Calculated properties

Crystal, Symmetry, System, Functional, Remark, Result
AgMo₆S₈, "R3̄, #148", -, DFT-r2SCAN, -, "resistivity × MFP, worst axis 40.1 ×10⁻¹⁶ Ω m²"
NiCu₆Zn₁₂, "R3̄, #148", -, DFT-r2SCAN, -, unscreened free-carrier plasma energy ħω_p 5.76 eV; lowest bare plasma energy over all polarisations 5.70 eV; lowest plasmon energy 12.77 eV; −Re(ε)/Im(ε) at a wavelength of 633 nm 0.49; solar energy absorption of an opaque layer 29 %; visible light transmission (VLT) through a 10 nm film 16 %
Y₄Pt₃Au, "Pmm2, #25", -, DFT-r2SCAN, -, formation enthalpy -1.25 eV per atom
C₉H₈N₂S₅, "P1̄, #2", -, r2SCAN+rVV10, -, "calculated smallest direct band-gap energy E_g,dir 2.27 eV"
Cs₂NaC₆N₉, "P6₃/m, #176", -, DFT-r2SCAN, -, B/G 2.55; compressional wave velocity 3.09 km/s; shear wave velocity 1.57 km/s; mean acoustic wave velocity 1.76 km/s; Debye temp. 202 K; lower limit of lattice thermal conductivity 0.52 W/m·K
NiPd₈Ga₂, "C2/m, #12", -, DFT-r2SCAN, -, net magnetization 0.091 T; DOS spin polarization at E_F -29 %
AgTiO(PO₄), "C2/c, #15", -, r2SCAN+SOC, -, valence-band spin splitting 0.00 meV; k-linear spin-splitting coefficient of the valence band 0.00 eV Å; CB spin splitting 0.00 meV; linear spin-splitting coefficient of the conduction band 0.00 eV Å
SbSiSe3, R-3, 121Sb Mössbauer spectrum, r2SCAN+rVV10, -, Sb isomer shift relative to InSb -8.29 mm/s; e²qQ for Sb -1.65 mm/s; EFG tensor eigenvalue V_zz for Sb 3.77 ×10²¹ V/m²; EFG asymmetry parameter η at the Sb site 0.00
C9H3N3, P21, -, r2SCAN+rVV10, -, electron m* (∥ b) 1.9 m_0; electron effective mass m_e* along the c direction 2.0 m_0; a-axis electron effective mass 3.2 m_0
ZrNbCu₂Si₄, "P4mm, #99", -, DFT-r2SCAN, -, reflectance at 450 nm 50 %; reflectance at 550 nm 51 %; reflectance at 633 nm 59 %; reflectance at 650 nm 58 %
Pd₂Pt₂Au₃, "C2/m, #12", -, DFT-r2SCAN, -, interband ε_2 averaged over 800–2500 nm 53
Na₃CeBr₆, "R3, #146", -, r2SCAN+U shifted to the HSE06 gap, -, static refractive index n(0) 1.63; high-frequency dielectric constant 2.66; n at 589 nm 1.65; birefringence in the long-wavelength limit 0.002; Δn at 589 nm 0.002; Abbe coefficient 50
Ag₂PSe₅, "P1, #1", -, r2SCAN+rVV10, "metallic, and in good metals electrons carry most of the heat", B/G 2.28; compressional wave velocity 2.95 km/s; shear wave velocity 1.55 km/s; mean acoustic wave velocity 1.74 km/s; Debye temp. 178 K; lower limit of lattice thermal conductivity 0.40 W/m·K
CaPtAl11, C2/m, -, DFT-r2SCAN, -, N_3d(E_F) of Ca in states/(eV·Ca atom) 0.28; N_5d(E_F) of Pt in states/(eV·Pt atom) 0.22; N_3p(E_F) of Al in states/(eV·Al atom) 0.24
Rb₂UAs₂S₆, "C2/m, #12", -, r2SCAN+rVV10, -, As–S nearest-neighbor distance 2.24 Å; U–S nearest-neighbor distance 2.40 Å; Rb–S nearest-neighbor distance 3.32 Å
Rh5In6, Immm, -, DFT-r2SCAN, -, width of the hyperbolic frequency range 0.00 eV; interband ε_2 averaged over 800–2500 nm 31